Simulation summary

With LAK, we obtain for PbSnSSe in P21/m (remark: doubtful: it includes the strain energy of another functional's geometry) an E_f of -0.5 eV per atom.
With PBEsol+SOC, we obtain for Co4 Hf3 V1 in Im-3m a density of states N(E) averaged over approximately E_F ± 0.4 eV of 0.912 states/eV per atom, a highest spin moment of any atom of 1.559 μB and a maximum absolute local orbital moment of 0.057 μB.
With MACE-MPA-0 (machine-learned potential), we obtain for ordered BeSn0.5Si0.5P2 in I-4 a bulk elastic modulus of 77 GPa.
Calculations on Ag1 Al1 Hg2 Te4 in I-42m with DFT-r2SCAN yield a lowest q = 0 optical phonon frequency ν_opt (minus sign if imaginary) of 23.28 1/cm, a mean phonon thermal conductivity κ_ph at a temperature of 300 K of 0.857 W/m·K, a lattice thermal conductivity perpendicular to the c axis at room temperature of 0.929 W/m·K, a κ_L along the c axis at room temperature of 0.714 W/m·K and a directionally averaged lattice thermal conductivity at room temperature without isotope scattering of 0.859 W/m·K.
Calculations on H2 I2 O1 Pb2 S1 in Cm with r2SCAN+rVV10 (remark: without LO-TO splitting) yield a highest optical phonon frequency at Γ of 3700 1/cm.
Calculations on PdCuAsO in P4/nmm with DFT-HSE06 (remark: without LO-TO splitting) yield a highest optical phonon frequency at Γ of 533 1/cm.
Calculations on L12 AgCu3 (with the lattice vectors of PdCu3) with DFT-HSE06 (remark: doubtful) yield a mean carrier speed at the Fermi energy of 10.64 10⁵ m/s.
With DFT (LDA), we obtain for NiCuAs in F-43m a volume of 13 Å³ per atom.